Simulation summary

the bond-cleaving attack of HF, accompanied by H$_3$PO$_4$, on the Si–N bond of the Si3N4 cluster model Si(NH$_2$)$_3$-NHSiH$_3$ in water (3 more waters included explicitly, 1 mol dm⁻³ etchant with its components already associated, proceeds associatively) was studied in ωB97M-V/SMD//B3LYP-D4 (remark: this method missed its lab check), where its electronic energy of the third transition state relative to the separated reactants (Si-O forms and H transfer) equals -143.9 kJ/mol and its electronic energy of the third intermediate relative to the separated reactants (adduct) equals -225.0 kJ/mol.